First-principles data

* Li9Hg [R-3m]: DFT-PBEsol formation energy from the elements -0.12 eV per atom
* InGa2Se2S [Cm]: r2SCAN+rVV10 formation energy from the elements -0.68 eV per atom